Relaxed structures from a DFT study of AlH(CH3) adsorbed on Al/Sc-terminated Al3Sc(111) precovered with 2.5 acac per nm²

They can include metastable forms and reference structures, such as a clean host or a free molecule. Learned potentials proposed many of the starting structures, and made any amorphous part.

A slab (Al85C26H39O10Sc28), relaxed in rev-vdW-DF2 with the first 56 atoms held:
188
Lattice="15.3199 0 0 -7.66 13.2674 0 0 0 25" pbc="T T F"
Sc 0 0 6
Al 7.66 0 6
Al 2.736 0.948 6
Al 10.396 0.948 6
Sc 5.471 1.895 6
Al 13.131 1.895 6
Al 0.547 2.843 6
Al 8.207 2.843 6
Al 3.283 3.791 6
Sc 10.943 3.791 6
Al -1.641 4.738 6
Al 6.019 4.738 6
Sc 1.094 5.686 6
Al 8.754 5.686 6
Al -3.83 6.634 6
Al 3.83 6.634 6
Al -1.094 7.581 6
Sc 6.566 7.581 6
Al 1.641 8.529 6
Al 9.301 8.529 6
Sc -3.283 9.477 6
Al 4.377 9.477 6
Al -0.547 10.424 6
Al 7.113 10.424 6
Al -5.471 11.372 6
Sc 2.189 11.372 6
Al -2.736 12.32 6
Al 4.924 12.32 6
Al 6.019 0.316 8.364
Al 13.678 0.316 8.364
Al 1.094 1.264 8.364
Sc 8.754 1.264 8.364
Al 3.83 2.211 8.364
Al 11.49 2.211 8.364
Sc -1.094 3.159 8.364
Al 6.566 3.159 8.364
Al 1.641 4.107 8.364
Al 9.301 4.107 8.364
Sc 4.377 5.054 8.364
Al 12.037 5.054 8.364
Al -0.547 6.002 8.364
Al 7.113 6.002 8.364
Al 2.189 6.95 8.364
Sc 9.848 6.95 8.364
Al -2.736 7.897 8.364
Al 4.924 7.897 8.364
Sc 0 8.845 8.364
Al 7.66 8.845 8.364
Al -4.924 9.793 8.364
Al 2.736 9.793 8.364
Al -2.189 10.74 8.364
Sc 5.471 10.74 8.364
Al 0.547 11.688 8.364
Al 8.207 11.688 8.364
Sc -4.377 12.636 8.364
Al 3.283 12.636 8.364
Sc 12.053 0.635 10.719
Al 4.388 0.666 10.72
Al -0.536 1.619 10.749
Al 7.107 1.597 10.718
Al -0.006 4.417 10.721
Sc 7.677 4.439 10.713
Al 2.719 5.374 10.707
Al 8.184 7.276 10.715
Al -4.345 8.193 10.745
Sc 3.281 8.194 10.67
Sc 8.733 10.081 10.702
Al -3.83 11.038 10.737
Al 3.82 11.095 10.721
Sc -1.067 12.016 10.744
Al 6.558 12.026 10.742
Al 9.852 2.526 10.774
Al 4.914 3.541 10.785
Al 12.575 3.465 10.762
Al 10.389 5.354 10.843
Sc -2.156 6.329 10.803
Al 5.466 6.32 10.801
Al 0.538 7.293 10.773
Al -1.626 9.164 10.789
Al 5.997 9.198 10.802
Al 1.127 10.146 10.819
Al -6.006 12.941 10.78
Al 1.645 12.97 10.808
Sc 2.226 2.523 10.871
Al -2.773 12.283 12.933
Al 10.38 0.918 13.048
Al 8.1 2.764 13.015
Al -1.707 4.596 13.041
Al 9.409 8.444 12.991
Al 4.336 9.502 12.983
Sc 0.049 0.047 13.142
Sc 5.387 1.922 13.107
Al 13.208 1.869 13.123
Al 0.458 2.988 13.057
Al 6.026 4.773 13.103
Sc 1.059 5.744 13.108
Al 3.788 6.623 13.134
Al 1.712 8.585 13.054
Sc -3.269 9.455 13.135
Al -5.484 11.296 13.058
Al 7.66 0.165 13.245
Al 8.678 5.758 13.19
Al 11.431 6.572 13.163
Sc 6.593 7.665 13.181
Al -0.487 10.463 13.213
Al 7.163 10.561 13.18
Al 5.014 12.301 13.227
Sc 2.272 11.372 13.319
Al 2.796 0.701 13.373
Sc 10.84 3.713 13.403
Al -0.961 7.744 13.357
Al 3.286 3.975 13.511
O 4.703 7.995 14.229
O -2.215 11.008 14.294
O -2.342 8.16 14.54
O 7.043 9.28 14.548
O 3.986 1.446 14.587
O 0.505 11.209 14.578
O 1.378 0.73 14.662
O 9.415 4.796 14.711
O -0.151 6.606 14.658
C -3.14 7.038 15.068
C 0.092 12.519 15.142
C 3.577 2.71 15.23
H 3.093 11.032 15.19
O 11.369 2.982 15.267
Al 2.586 9.453 15.525
C -0.91 5.891 15.561
C -2.22 11.614 15.565
H 2.15 13.154 15.576
C 1.351 1.574 15.749
H 5.646 3.265 15.663
C -2.253 6.033 15.691
C 4.337 8.317 15.657
H 10.508 8.307 15.665
H 0.494 4.29 15.81
C 6.612 9.516 15.845
H -4.353 11.644 15.809
C -1.168 12.376 15.906
H -0.773 1.505 16.04
C 2.317 2.493 15.982
C 9.142 4.729 16.007
H 3.215 6.458 15.951
H 7.069 5.259 16.054
C -4.105 7.583 16.109
C 1.172 13.057 16.073
C 4.689 3.109 16.192
H 8.167 6.636 16.208
H 7.808 11.271 16.153
C 5.431 9.066 16.317
H 8.538 0.796 16.415
C -0.091 4.996 16.426
H -2.734 5.374 16.419
H 4.955 6.343 16.366
C 4.069 7.004 16.388
C -3.444 11.373 16.378
C 10.915 3.04 16.47
C 8.022 5.583 16.508
C 0.158 1.358 16.622
H 10.632 6.762 16.551
H -3.532 10.309 16.648
C 7.603 10.302 16.645
H 4.437 4.05 16.705
H 8.569 9.77 16.7
H 2.18 3.129 16.86
C 9.849 3.882 16.852
H -3.547 8.081 16.924
H -1.237 12.91 16.858
H 0.141 0.32 16.997
H 4.839 2.32 16.953
H 0.628 5.598 17.009
H 0.467 9.788 16.97
H 1.3 12.404 16.956
H 11.562 1.109 17.118
H -0.721 4.424 17.12
C 1.391 9.201 17.081
H 1.101 8.142 17.184
H -3.412 11.97 17.299
H 3.826 7.217 17.441
H 5.229 9.288 17.37
H 0.16 2.041 17.481
C 11.591 2.152 17.475
H 12.655 2.428 17.556
H 7.934 5.528 17.601
H 7.238 10.491 17.663
H 9.552 3.874 17.901
H 1.877 9.504 18.025
H 11.128 2.21 18.468

A slab (Al85C26H39O10Sc28), relaxed in rev-vdW-DF2 with the first 56 atoms held:
188
Lattice="15.3199 0 0 -7.66 13.2674 0 0 0 25" pbc="T T F"
Sc 0 0 6
Al 7.66 0 6
Al 2.736 0.948 6
Al 10.396 0.948 6
Sc 5.471 1.895 6
Al 13.131 1.895 6
Al 0.547 2.843 6
Al 8.207 2.843 6
Al 3.283 3.791 6
Sc 10.943 3.791 6
Al -1.641 4.738 6
Al 6.019 4.738 6
Sc 1.094 5.686 6
Al 8.754 5.686 6
Al -3.83 6.634 6
Al 3.83 6.634 6
Al -1.094 7.581 6
Sc 6.566 7.581 6
Al 1.641 8.529 6
Al 9.301 8.529 6
Sc -3.283 9.477 6
Al 4.377 9.477 6
Al -0.547 10.424 6
Al 7.113 10.424 6
Al -5.471 11.372 6
Sc 2.189 11.372 6
Al -2.736 12.32 6
Al 4.924 12.32 6
Al 6.019 0.316 8.364
Al 13.678 0.316 8.364
Al 1.094 1.264 8.364
Sc 8.754 1.264 8.364
Al 3.83 2.211 8.364
Al 11.49 2.211 8.364
Sc -1.094 3.159 8.364
Al 6.566 3.159 8.364
Al 1.641 4.107 8.364
Al 9.301 4.107 8.364
Sc 4.377 5.054 8.364
Al 12.037 5.054 8.364
Al -0.547 6.002 8.364
Al 7.113 6.002 8.364
Al 2.189 6.95 8.364
Sc 9.848 6.95 8.364
Al -2.736 7.897 8.364
Al 4.924 7.897 8.364
Sc 0 8.845 8.364
Al 7.66 8.845 8.364
Al -4.924 9.793 8.364
Al 2.736 9.793 8.364
Al -2.189 10.74 8.364
Sc 5.471 10.74 8.364
Al 0.547 11.688 8.364
Al 8.207 11.688 8.364
Sc -4.377 12.636 8.364
Al 3.283 12.636 8.364
Sc 8.758 10.095 10.615
Al 7.1 1.597 10.7
Al 12.569 3.469 10.733
Al -0.015 4.42 10.74
Sc 7.659 4.43 10.651
Al 2.706 5.364 10.726
Sc 3.324 8.203 10.726
Al -1.673 9.187 10.746
Al 3.83 11.062 10.705
Al 1.666 12.936 10.7
Al 4.385 0.624 10.752
Sc 12.06 0.653 10.781
Al -0.513 1.571 10.797
Al 9.804 2.47 10.802
Al 4.902 3.521 10.776
Al 10.374 5.362 10.774
Al 5.472 6.319 10.848
Sc -2.193 6.357 10.771
Al 0.555 7.293 10.768
Al 8.194 7.256 10.802
Al -4.381 8.201 10.82
Al 6.038 9.138 10.757
Al 1.092 10.074 10.781
Al -3.804 11.028 10.802
Sc -1.045 11.991 10.766
Al 6.552 11.979 10.836
Al -6.004 12.936 10.84
Sc 2.222 2.512 10.863
Al -1.743 4.64 12.937
Al 7.708 0.202 13.001
Al 9.326 8.499 13.038
Al 7.159 10.338 13.013
Al 10.315 0.87 13.147
Sc 5.427 1.894 13.085
Al 0.469 2.944 13.077
Al 8.079 2.902 13.117
Al 6.03 4.714 13.067
Sc 1.026 5.743 13.142
Al -0.968 7.72 13.105
Al 1.722 8.527 13.059
Al 4.405 9.659 13.052
Al -5.455 11.258 13.056
Sc 2.142 11.379 13.133
Al -2.73 12.268 13.059
Al 4.862 12.291 13.127
Sc 10.869 3.692 13.163
Al 8.771 5.676 13.162
Al 3.735 6.59 13.208
Al 13.25 1.993 13.279
Al 11.466 6.518 13.343
Sc 7.677 13.222 13.335
Al 2.826 0.689 13.424
Al 3.275 3.968 13.435
Sc -3.259 9.35 13.392
Al -0.533 10.405 13.352
Sc 6.532 7.576 13.467
O -2.102 11.008 14.352
O 10.732 2.045 14.505
O -0.46 6.55 14.511
O 4.008 1.555 14.571
O 6.018 12.756 14.59
O 4.741 7.25 14.715
O 0.631 11.102 14.663
O 1.459 0.696 14.755
C 12.121 1.959 15.072
C 3.577 2.825 15.19
C -3.397 7.211 15.32
O -2.93 8.604 15.295
H 12.053 4.125 15.415
O 7.271 7.971 15.373
H 5.638 3.435 15.608
C -1.082 6.086 15.645
H 9.858 7.798 15.704
H 2.053 13.182 15.696
C 1.428 1.597 15.804
C 0.34 11.875 15.772
H -3.539 12.893 15.837
C 5.312 12.927 15.76
H 0.213 4.397 15.902
C -2.106 11.221 15.877
C 12.221 0.757 15.954
C 2.339 2.583 15.962
C 12.226 3.183 15.967
C -2.362 6.353 15.978
C 4.507 7.339 16.019
H -4.283 11.269 16.01
C 4.684 3.278 16.138
H 2.857 5.988 16.07
C 10.641 7.165 16.146
H 2.396 7.698 16.111
H 0.417 8.588 16.055
H 10.248 6.136 16.199
H 5.099 10.851 16.241
H -0.665 1.439 16.271
C -3.411 11.888 16.277
C -0.914 11.988 16.263
H 13.23 3.268 16.406
C 1.543 12.496 16.393
C -0.176 5.251 16.489
C 3.14 6.973 16.483
H 4.418 4.233 16.618
C 6.805 8.115 16.557
Al -2.004 9.352 16.736
H 2.27 11.708 16.665
C 5.455 11.785 16.711
C 0.315 1.354 16.764
H 11.48 3.129 16.783
H 2.183 3.242 16.821
H 0.687 5.847 16.821
H 11.664 0.81 16.899
H 4.844 2.522 16.929
H -2.685 5.882 16.913
C 5.475 7.786 16.902
C -0.116 8.799 16.998
H 6.519 11.63 16.959
H 0.383 0.331 17.171
H 10.844 7.525 17.171
H 8.33 9.479 17.186
H -1.024 12.616 17.152
H 1.277 13.063 17.296
H -0.692 4.867 17.379
H -3.419 12.001 17.373
H 0.432 9.618 17.498
H 0.351 2.064 17.6
H 3.081 6.946 17.579
H -0.032 7.912 17.645
C 7.746 8.644 17.602
H 4.892 11.963 17.637
H 5.183 7.882 17.948
H 8.471 7.863 17.883
H -2.943 9.26 18.047
H 7.217 8.97 18.506

A slab (Al85C26H39O10Sc28), relaxed in rev-vdW-DF2 with the first 56 atoms held:
188
Lattice="15.3199 0 0 -7.66 13.2674 0 0 0 25" pbc="T T F"
Sc 0 0 6
Al 7.66 0 6
Al 2.736 0.948 6
Al 10.396 0.948 6
Sc 5.471 1.895 6
Al 13.131 1.895 6
Al 0.547 2.843 6
Al 8.207 2.843 6
Al 3.283 3.791 6
Sc 10.943 3.791 6
Al -1.641 4.738 6
Al 6.019 4.738 6
Sc 1.094 5.686 6
Al 8.754 5.686 6
Al -3.83 6.634 6
Al 3.83 6.634 6
Al -1.094 7.581 6
Sc 6.566 7.581 6
Al 1.641 8.529 6
Al 9.301 8.529 6
Sc -3.283 9.477 6
Al 4.377 9.477 6
Al -0.547 10.424 6
Al 7.113 10.424 6
Al -5.471 11.372 6
Sc 2.189 11.372 6
Al -2.736 12.32 6
Al 4.924 12.32 6
Al 6.019 0.316 8.364
Al 13.678 0.316 8.364
Al 1.094 1.264 8.364
Sc 8.754 1.264 8.364
Al 3.83 2.211 8.364
Al 11.49 2.211 8.364
Sc -1.094 3.159 8.364
Al 6.566 3.159 8.364
Al 1.641 4.107 8.364
Al 9.301 4.107 8.364
Sc 4.377 5.054 8.364
Al 12.037 5.054 8.364
Al -0.547 6.002 8.364
Al 7.113 6.002 8.364
Al 2.189 6.95 8.364
Sc 9.848 6.95 8.364
Al -2.736 7.897 8.364
Al 4.924 7.897 8.364
Sc 0 8.845 8.364
Al 7.66 8.845 8.364
Al -4.924 9.793 8.364
Al 2.736 9.793 8.364
Al -2.189 10.74 8.364
Sc 5.471 10.74 8.364
Al 0.547 11.688 8.364
Al 8.207 11.688 8.364
Sc -4.377 12.636 8.364
Al 3.283 12.636 8.364
Sc 7.675 4.438 10.649
Al 4.381 0.662 10.727
Al 7.077 1.61 10.725
Al 12.596 3.48 10.745
Al -0.005 4.436 10.717
Al 2.716 5.371 10.691
Al 8.233 7.24 10.749
Al -4.345 8.207 10.723
Sc 3.289 8.196 10.676
Sc 8.75 10.076 10.7
Al -3.833 11.045 10.728
Al 3.789 11.09 10.688
Sc -1.062 12.027 10.74
Sc 12.046 0.661 10.801
Al -0.539 1.603 10.799
Al 9.812 2.492 10.78
Al 4.912 3.547 10.774
Al 10.4 5.365 10.787
Al 5.483 6.32 10.776
Sc -2.167 6.364 10.796
Al 0.548 7.289 10.77
Al -1.627 9.171 10.79
Al 6.022 9.181 10.802
Al 1.119 10.132 10.81
Al 6.566 12.044 10.767
Al -6.032 12.943 10.786
Al 1.631 12.939 10.783
Sc 2.223 2.525 10.882
Al -2.765 12.277 12.9
Al -1.688 4.67 12.972
Al 9.448 8.409 12.978
Al 4.375 9.471 12.979
Al 10.332 0.85 13.089
Sc 5.332 1.97 13.132
Al 8.059 2.897 13.05
Al 0.427 2.991 13.058
Al 6.063 4.791 13.073
Sc 1.102 5.732 13.112
Al 3.823 6.595 13.117
Al 1.724 8.561 13.073
Sc -3.279 9.449 13.134
Al 7.177 10.48 13.146
Al -5.487 11.326 13.058
Al 4.979 12.189 13.101
Sc 0.034 0.023 13.224
Sc 10.927 3.631 13.169
Al 8.778 5.638 13.2
Sc 6.636 7.597 13.157
Al -0.506 10.472 13.193
Al 7.665 0.211 13.255
Al 2.752 0.701 13.343
Al 13.149 1.96 13.318
Al -0.974 7.732 13.318
Sc 2.261 11.316 13.308
Al 3.317 3.925 13.387
Al 11.434 6.484 13.398
O 4.739 7.968 14.206
O -2.238 11.04 14.278
O 13.535 0.238 14.43
O 10.369 2.046 14.507
O 7.145 9.173 14.514
O 4.027 1.233 14.587
O -0.166 6.553 14.586
O -2.258 8.266 14.555
O 0.487 11.189 14.557
O 1.358 0.952 14.679
C 11.717 2.314 15.039
C 3.825 2.59 15.099
C 0.093 12.497 15.134
H 11.278 4.501 15.246
C -3.028 7.186 15.208
H 3.13 11.006 15.158
H 5.979 2.865 15.471
Al 2.661 9.424 15.537
C 4.407 8.261 15.649
H -4.704 8.513 15.629
C -2.237 11.641 15.552
H 2.174 13.017 15.599
C 12.966 0.248 15.694
C 1.484 1.834 15.723
C -0.786 6.114 15.736
C 11.593 3.603 15.833
H -4.369 11.746 15.774
C 2.563 2.645 15.865
H 3.19 6.451 15.892
C 6.788 9.251 15.851
C -1.168 12.375 15.896
C 12.109 1.233 15.982
C 5.007 2.922 16.001
C -2.088 6.351 15.992
H 0.617 4.546 16.088
C 1.186 12.981 16.076
H -0.601 2.1 16.203
C -4.056 7.792 16.153
H 5.331 11.433 16.16
H 12.556 3.865 16.284
H 4.929 6.234 16.27
C 4.077 6.935 16.336
C 5.583 8.866 16.32
H 8.31 10.704 16.29
H 8.615 0.737 16.412
H 4.922 3.947 16.389
C -3.475 11.455 16.356
H 10.823 3.482 16.618
C 0.14 5.375 16.64
H 10.612 6.998 16.553
C 5.679 12.389 16.582
C 0.35 1.826 16.691
H 2.547 3.347 16.702
H 8.732 9.043 16.729
C 7.901 9.767 16.709
H -3.603 10.405 16.655
H 6.772 12.315 16.685
H 5.046 2.212 16.848
H -1.224 12.912 16.848
H -2.471 5.949 16.933
H 0.493 9.646 16.918
H 11.643 1.245 16.975
H 0.947 6.04 16.991
H -3.567 8.299 17.006
H 1.258 12.32 16.96
H 0.222 0.818 17.114
C 1.505 9.269 17.136
H -3.429 12.075 17.262
H 3.862 7.118 17.4
H 5.452 8.972 17.403
H 0.535 2.523 17.518
H -0.388 4.971 17.514
H 1.409 8.229 17.485
H 5.229 12.517 17.576
H 7.567 9.945 17.74
H 1.909 9.86 17.976
